First-principles data

orthorhombic Mg-Sc-Cu compound MgSc₆Cu₅ (Cmmm), neutral Cu vacancy (site 3 of 3), 36 atoms/cell; r2SCAN; density of states within about 0.4 eV of the Fermi level 0.768 states/eV per atom
cubic Pt-In-Ga compound PtInGa (F4̄3m); PBEsol (remark: doubtful); density of states within about 0.4 eV of the Fermi level 0.351 states/eV per atom
tetragonal As2 La2 O2 Ti1 Zn1 (P4̄m2); HSE06; density of states within about 0.4 eV of the Fermi level 0.346 states/eV per atom
cubic F1 In2 La6 N1 (Fm3̄m), Pb-on-In substitution, on 1 of 8 sublattice sites; HSE06; density of states within about 0.4 eV of the Fermi level 0.565 states/eV per atom
rhombohedral Sc-Pd-Cu-Ga compound Sc₄Pd₂CuGa (R3̄m), Ge-on-Ga substitution, on 1 of 4 sublattice sites; optB88-vdW; density of states within about 0.4 eV of the Fermi level 0.750 states/eV per atom
orthorhombic Co-In-Sn-Pb compound Co₄In₃Sn₄Pb (Amm2); HSE06; density of states within about 0.4 eV of the Fermi level 0.390 states/eV per atom
Ba3SrMg4 (P4/mmm), neutral Mg vacancy (14-fold site), 32-atom cell; WC; density of states within about 0.4 eV of the Fermi level 0.907 states/eV per atom
tetragonal Bi1 Ge2 Y2 (P4/mbm), neutral Y vacancy, 30 atoms/cell; r2SCAN+rVV10+SOC; density of states within about 0.4 eV of the Fermi level 0.436 states/eV per atom
monoclinic Co7 Ge2 Pd1 Si2 (Pm), neutral Co vacancy (site 2 of 7), 24 atoms/cell; r2SCAN; density of states within about 0.4 eV of the Fermi level 0.611 states/eV per atom; spin polarisation near the Fermi level -38.53 %; net spin moment of the cell 10.76 μB; largest spin moment on one atom 1.434 μB
CV2 (P-3m1), Re substituting for V, 1 in 18; PBEsol; density of states within about 0.4 eV of the Fermi level 0.579 states/eV per atom
monoclinic yttrium bismuth telluride Y₃BiTe₂ (C2/m); BEEF-vdW; density of states within about 0.4 eV of the Fermi level 0.464 states/eV per atom
trigonal yttrium nickel aluminum germanide Y₃NiAl₃Ge₂ (P31m), neutral Y vacancy, 27 atoms/cell; r2SCAN; density of states within about 0.4 eV of the Fermi level 0.388 states/eV per atom